hydroxylated α-Al2O3(0001), with 15.3 bridging OH per nm², O atom (in C2H6AlO3; bonded to 2 O) of the adsorbed product of the step O-AlMe2* + O3 → O-AlMe(CH2-OOOH)* (earlier: AlMe3 monomer binds at O-H and loses Me as CH4), coverage 0.73 per nm² by PBEsol ΔSCF on r2SCAN+rVV10 geometries (remark: its lab check passed, but had no case like this; the product may have lower forms; less sure, as electrons probably drifted into a level that the hole pulls down) -> O 1s core-level binding energy (CLBE, from the surface's pre-adsorption vacuum level, aligned to one measured peak) 538.31 eV, ΔBE(O 1s) vs. the substrate peak 3.97 eV
amorphous ZrO2 film with TiN(001) top and bottom electrodes and 5.2 × 10¹⁴ cm⁻² of extra oxygen, O atom (bonded to 2 Zr at 1.91 to 2.00 Å with an angle of 160°; 4.3 Å into the amorphous ZrO2 from the electrode's outer plane) in a stack by PBEsol ΔSCF on r2SCAN geometries (remark: atoms' shifts narrowly missed their lab check; one small model of the interface; the oxide's binding energies are probably too high) -> E_B(O 1s) relative to E_F, calibrated to one measured peak 529.61 eV
adsorbate-free Al (111) facet, O atom (in C5MoO5; bonded to C; one of 5 alike) of the adsorbed product of the step Mo(CO)6 → Mo(CO)5* + CO*, coverage 0.91 × 10¹⁴ cm⁻² by PBEsol ΔSCF on r2SCAN+rVV10 geometries (remark: its lab check passed, but had no case like this; the product may have lower forms) -> E_B(O 1s) (E_F = 0, calibrated to one experimental line) 532.77 eV
OH-terminated α-cristobalite SiO2(101) bearing 4.9 single Si–OH groups per square nanometer, O atom (in C10H12HfLaO3; bonded to H and Hf; accepting an H bond from O) of the adsorbed product of the step Hf-O-H* + LaCp3 → Hf-O-La(C5H5)2* + CpH (earlier: HfCl4 binds at O-H and loses Cl as HCl, then H2O replaces the grafted group's Cl with OH, releasing HCl (three times)), coverage 0.61 × 10¹⁴ cm⁻² by HSE06 ΔSCF on r2SCAN+rVV10 geometries (remark: its lab check passed, but had no case like this; the product may have lower forms) -> O 1s core-level binding energy (CLBE, from the surface's pre-adsorption vacuum level, aligned to one measured peak) 537.64 eV, ΔBE(O 1s) vs. the substrate peak -0.31 eV
pristine p(2×2)-reconstructed Si(100) with buckled dimers, O atom (bonded to H and C) of intact adsorbed HCOOH, coverage 0.85 × 10¹⁴ cm⁻² by r2SCAN ΔSCF on r2SCAN+rVV10 geometries (remark: at best metastable, as a reacted form is lower) -> O 1s core-level binding energy (CLBE, from the surface's pre-adsorption vacuum level, aligned to one measured peak) 537.13 eV
a-HfO2 functionalized with OH at 6.7 groups/nm², surface O atom (bonded to H and Hf, and to Al of the adsorbate; donating an H bond to O; 1.3 Å below the adsorbate-free surface's top heavy atom) beside intact adsorbed AlEt3, coverage 0.84 × 10¹⁴ cm⁻² by r2SCAN ΔSCF on r2SCAN+rVV10 geometries (remark: its lab check passed, but had no case like this; one small patch, and a learned potential made the glass) -> O 1s core-level binding energy (CLBE, from the surface's pre-adsorption vacuum level, aligned to one measured peak) 535.99 eV, ΔBE(O 1s) vs. the substrate peak 1.65 eV, O 1s CLS in the initial-state approximation, relative to the substrate peak 0.64 eV, O 1s final-state shift vs. the substrate line 1.01 eV
bare a-InGaZnO4 surface, O atom (bonded to C and Si; O-C 1.41 Å, O-Si 1.69 Å) of intact adsorbed Si(OEt)4, coverage 0.86 × 10¹⁴ cm⁻² by r2SCAN ΔSCF on r2SCAN+rVV10 geometries (remark: its lab check passed, but had no case like this; one small patch, and a learned potential made the glass; at best metastable, as a reacted form is lower) -> O 1s core-level binding energy (CLBE, from the surface's pre-adsorption vacuum level, aligned to one measured peak) 537.08 eV, ΔBE(O 1s) vs. the substrate peak 1.05 eV, O 1s CLS in the initial-state approximation, relative to the substrate peak -0.43 eV, O 1s final-state shift vs. the substrate line 1.48 eV
amorphous Ta2O5 between TiN(001) electrodes with 5.2 more O per nm², O atom (bonded to 2 Ta at 1.92 to 2.08 Å and 1 Ti at 2.59 Å; 2.4 Å into the amorphous Ta2O5 from the electrode's outer plane) in a stack by r2SCAN ΔSCF (remark: atoms' shifts narrowly missed their lab check; one small model of the interface; the oxide's binding energies are probably too high) -> E_B(O 1s) relative to E_F, calibrated to one measured peak 530.56 eV
Ir(111) with a quarter monolayer of O adsorbed at fcc hollows in a (2×2) pattern, surface O atom (bonded to 2 Ir, and to Si of the adsorbate; 0.5 Å above the adsorbate-free surface's top heavy atom) beside reacted SiH4 (split into SiH2 (on Ir and O) and 2 × H (on Ir)), coverage 0.98 × 10¹⁴ cm⁻² by RPBE ΔSCF on r2SCAN+rVV10 geometries (remark: its lab check passed, but had no case like this; other products may be lower) -> E_B(O 1s) (E_F = 0, calibrated to one experimental line) 529.93 eV
amorphous HfO2 film with TiN(001) top and bottom electrodes and 5.2 × 10¹⁴ cm⁻² of extra oxygen, O atom (bonded to 2 Ti at 1.85 to 2.08 Å and 1 Hf at 2.06 Å; 2.4 Å from the defect's centre; 1.5 Å outside the electrode's outer plane) at interstitial F (2.5 Å into the amorphous HfO2 from the electrode's outer plane) in a stack by PBEsol ΔSCF on r2SCAN geometries (remark: atoms' shifts narrowly missed their lab check; one small model of the interface; the stack has a lower, rebuilt form; includes a wider rearrangement of the stack; atoms move off their sites; the oxide's binding energies are probably too high) -> E_B(O 1s) relative to E_F, calibrated to one measured peak 529.49 eV
bare NiAl(110), O atom (bonded to H and C, and to Al of the surface) of intact adsorbed MeOH, coverage 1.08 per nm² by PBEsol ΔSCF on r2SCAN+rVV10 geometries (remark: its lab check passed, but had no case like this) -> E_B(O 1s) (E_F = 0, calibrated to one experimental line) 533.89 eV
NH2/NH-terminated β-Si3N4(0001) with 6.0 NH2 nm⁻² and 6.0 NH nm⁻², O atom (in C2F3O2, which has no bond to the surface; bonded to C; accepting an H bond from N; one of 2 alike) of reacted CF3COOH (split into C2F3O2 (with no bond to the surface) and H (on N)), coverage 0.67 × 10¹⁴ cm⁻² by PBEsol ΔSCF on r2SCAN+rVV10 geometries (remark: its lab check passed, but had no case like this; other products may be lower) -> O 1s core-level binding energy (CLBE, from the surface's pre-adsorption vacuum level, aligned to one measured peak) 535.26 eV
adsorbate-free Ru (0001) facet, O atom (in CO; bonded to C; one of 2 alike) of reacted Cr(CO)6 (split into C4CrO4 (on Ru) and 2 × CO (on Ru)), coverage 0.99 × 10¹⁴ cm⁻² by RPBE ΔSCF on r2SCAN+rVV10 geometries (remark: its lab check passed, but had no case like this; other products may be lower) -> E_B(O 1s) (E_F = 0, calibrated to one experimental line) 530.27 eV
bare Cu(111), O atom (bonded to C, and to Cu of the surface; one of 2 alike) of intact adsorbed W(CO)6, coverage 1.14 per nm² by r2SCAN ΔSCF on r2SCAN+rVV10 geometries (remark: its lab check passed, but had no case like this; at best metastable, as a reacted form is lower) -> E_B(O 1s) (E_F = 0, calibrated to one experimental line) 531.75 eV
bare CoSi2(111), ending in a Si-Co-Si trilayer, O atom (bonded to N, and to Si of the surface) of intact adsorbed Co(CO)3(NO), coverage 0.91 per nm² by RPBE ΔSCF on r2SCAN+rVV10 geometries (remark: its lab check passed, but had no case like this; at best metastable, as a reacted form is lower) -> E_B(O 1s) (E_F = 0, calibrated to one experimental line) 530.93 eV
clean RuAl(110), O atom (bonded to H and C, and to Ru of the surface) of intact adsorbed iPrOH, coverage 1.00 × 10¹⁴ cm⁻² by RPBE ΔSCF on r2SCAN+rVV10 geometries (remark: its lab check passed, but had no case like this) -> E_B(O 1s) (E_F = 0, calibrated to one experimental line) 533.08 eV
O-terminated TiN(111) (1 ML of O on the sites of the next N layer, with H on one third of the O atoms), surface O atom (bonded to 3 Ti, and to Hf of the adsorbate; 0.1 Å above the adsorbate-free surface's top heavy atom) beside intact adsorbed Hf(OMe)4, coverage 1.08 × 10¹⁴ cm⁻² by PBEsol ΔSCF on r2SCAN+rVV10 geometries (remark: its lab check passed, but had no case like this; an idealized termination) -> E_B(O 1s) (E_F = 0, calibrated to one experimental line) 531.03 eV